ωB97M-V/C-PCM//B3LYP-D4 predicts that Si–H bond scission in SiH(OH)2-H by F⁻(aq) (3 added explicit waters, c(etchant) = 1 mol/L, along the associative path) (remark: this method missed its lab check; the change with temperature is unreliable) has a log10 of the Eyring rate per bond in s⁻¹ (80 °C, 1 mol/L of etchant) of 1.9.

PBEsol on HSE06 geometries gives the titanium-lithium pair (Ti_Hf–Li_i) in monoclinic HfO2 (space group P2_1/c) (charge -1, spin 1, about C1 symmetry, nucleus: Hf with 7 O at 2.06 to 2.25 Å, 3.53 Å from the atom with the most spin) a net spin on the atom (in its Voronoi cell) of 0.009 electrons.

r²SCAN+rVV10 predicts that the band of the O-H stretch of weakly hydrogen-bonded OH bonded to Al and Mo (one mode per cell) at the reacting site after the step O-H* + MoO2Cl2 → O-MoO2Cl* + HCl on saturated AlN(10-10) with one Al–OH bond per topmost Al and one N–H bond per topmost N (0.9 nm² supercell) (remark: the product may have lower forms; rough for a hydrogen-bonded group) has an anharmonic wavenumber (Morse estimate) of 3500 cm-1.

r²SCAN+rVV10 predicts that the etch step (*Ge)2(*GeH)Ge(OH) + HCl(g) → (*Ge)2GeCl(OH) + *GeH2 (HCl breaking the Ge-Ge dimer bond) on Ge(100)-(2×1) surface with one OH and one H per dimer (all OH on the same side of the dimer row) (reacting Ge with initial Ge–O 1.80 Å and Ge–Ge 2.44, 2.45, 2.51 Å, 2.51 Å bond cleaved, 1.28 nm² supercell) (remark: this method missed its lab check on barriers; a higher saddle may lie on the way; a lower path may exist) has a transition-state energy (relative to the separated reactants) of 0.84 eV and a reverse barrier of 1.57 eV.

r2SCAN predicts that the nitrogen-vacancy pair (N_i–Va_La) in lanthanum silicide LaSi2 (space group I4_1/amd) (remark: not checked against measurements) has a formation energy relative to that of N's most stable site (extreme La-rich limit, where a native defect costs no energy) of 2.74 eV, a formation energy relative to that of N's most stable site (extreme Si-rich limit, where a native defect costs no energy) of 0.00 eV and a formation energy relative to that of N's most stable site (chemical potentials midway between their two extremes) of 1.04 eV.

rev-vdW-DF2 gives a substitutional Rh atom in the top layer of Cu(111) a height of Rh above the clean surface's top atoms of 0.03 Å, a displacement of Rh from the lattice site of 0.03 Å, a distance from Rh to the nearest Cu of 2.56 Å, a Bader charge of Rh of -0.36 e and a largest displacement of a host atom of 0.04 Å.

optB88-vdW//rev-vdW-DF2 gives WO2Cl2 adsorbed on the H-precovered (7.2 nm⁻²), Si-terminated (112) surface of tetragonal WSi2 (1.24 nm² surface supercell) (remark: the same calculation in rev-vdW-DF2 missed its lab check on clean surfaces; the layer rearranges into a higher form than its reference, and a lower one may exist) an adsorption energy (negative if bound) of -2.63 eV.

r²SCAN on r²SCAN+rVV10 geometries predicts that the reaction Si-O + H2 → Si-H + H-O of one molecule with one Si-O bond in low-density amorphous SiO2 (attack at the Si of one SiO4 unit, 1.61 Å bond taken as typical, leaving O shared by 2 Si with a bridging angle of 146°) (remark: not checked against measurements; the glass is a bond-switching model) has an energy of the molecule beside the bond before it reacts (relative to the free gas and the empty glass) of 0.00 eV.

ωB97M-V//ωB97X-D3(BJ) gives the gas-phase dissociative electron attachment e⁻ + Co(acac)(C4H6) → Co(C4H6)⁻ + acac (acac: acetylacetonato, ligand: butadiene) (remark: not checked against measurements; spin-contaminated; a ground state's spin is unsure) a thermochemical threshold energy at 0 K of 3.87 eV.

PBEsol ΔSCF on HSE06 geometries predicts that an O atom (bonded to 1 H at 0.97 Å and 2 Hf at 2.15 to 2.18 Å; bonded to the added H; 0.1 Å into the amorphous InGa3Zn2O8 from the interface) at an O vacancy with added 2 H (charge +4; 1.0 Å into the amorphous HfO2 from the interface) in a stack of amorphous HfO2 on amorphous InGa3Zn2O8 (remark: atoms' shifts narrowly missed their lab check; one small model of the interface; includes a wider rearrangement of the stack; the passivant doesn't stay bonded at the defect) has a core-level O 1s binding-energy shift (relative to the mean line inside the amorphous InGa3Zn2O8 without the defect) of 1.42 eV, an initial-state part of the O 1s shift (relative to the mean line inside the amorphous InGa3Zn2O8 without the defect) of 0.64 eV and a final-state (screening) part of the O 1s shift (relative to the mean line inside the amorphous InGa3Zn2O8 without the defect) of 0.78 eV.

HSE06 gives an O vacancy in amorphous InGaZnO4 (mean over sites) (remark: a learned potential made the glass; not checked against measurements; the RPA puts such levels lower in energy; some of its traps are shallow in r2SCAN, and may ionise in a larger cell) a transition level below conduction band (+2/0) of -0.15 eV.

rev-vdW-DF2//r²SCAN+rVV10 gives the reaction O-H* + Ti(NMe2)4 → O-Ti(NMe2)3* + HNMe2 (first ligand exchange) on GaAs(110), outermost Ga atoms each bonded to one OH, outermost As atoms each bonded to one H (surface cell area 1.35 nm²) (remark: not checked against measurements) an adsorption energy before reaction (negative if bound) of -0.87 eV, a reaction energy (from the separated reactants to the separated products) of -1.15 eV, a reaction energy (from the separated reactants to the separated products, at the best site found) of -1.65 eV, a reaction energy (from the separated reactants to the adsorbed products, before desorption) of -1.31 eV and a desorption energy of the gaseous product of 0.16 eV.

harmonic transition-state theory on rev-vdW-DF2 predicts that the reaction Rh(EtCp)* + H* → Rh* + EtCpH* on Rh(100) (EtCpH: 1-ethylcyclopentadiene) (remark: this method missed its lab check on barriers; the path may rise further; only an estimate, as no saddle converged) has a log10 of the forward rate constant in s⁻¹ (200 °C, per site at unit coverages) of -9.2, a log10 of the forward rate constant in s⁻¹ (300 °C, per site at unit coverages) of -5.7, a log10 of the forward rate constant in s⁻¹ (400 °C, per site at unit coverages) of -3.2 and a log10 of the backward rate constant in s⁻¹ (300 °C, per site at unit coverages) of -0.1.

r²SCAN+rVV10 predicts that wurtzite AlN with 25% Zn and 25% Sn on the cation sublattice (no applied stress, one quasirandom Al24Zn12Sn12N48 supercell, lowest-energy route found for polarity inversion of 48 f.u., path unconstrained) has a volume per cation site (at the transition state) of 24.08 Å³, a c/a ratio (at the transition state) of 1.620 and a calculated band gap (at the transition state) of 0.67 eV.

r2SCAN gives Mn solute at the Σ9 (221)[1-10] STGB in bcc Mo (substitutional at Mo site, 1.12 solute atoms/nm²) a shortest Mn-Mo distance of 2.35 Å, a Bader charge of the Mn solute of -0.15 e and an expansion normal to the boundary, relative to the clean one of -0.05 Å.

LAK with a full core hole on r²SCAN geometries gives an O atom (of a hydroxyl; neighbours In at 2.09 Å (which has 7 O), In at 2.19 Å (6 O), In at 2.36 Å (6 O); H at 1.006 Å; 1.01 Å from the defect) at interstitial H (charge +1; as a hydroxyl; nearest metals In at 2.3 Å, In at 2.5 Å, In at 2.8 Å, In at 2.8 Å and In at 2.8 Å) in amorphous In-Ga oxide (In:Ga = 2:1) (remark: such values missed their lab check; a learned potential made the glass) a shift of the onset of the O K-edge absorption (relative to the same atom without the defect) of 2.16 eV and a shift of the centroid of the O K-edge absorption (relative to the same atom without the defect) of 1.44 eV.